Calculated properties

Ga₄MnSe₈Zn (space group P4̄), at 600 K by r2SCAN+rVV10 → frequency at 50% cumulative lattice thermal conductivity for 100 nm grains 44 cm^-1, frequency at 90% cumulative lattice thermal conductivity for 100 nm grains 85 cm^-1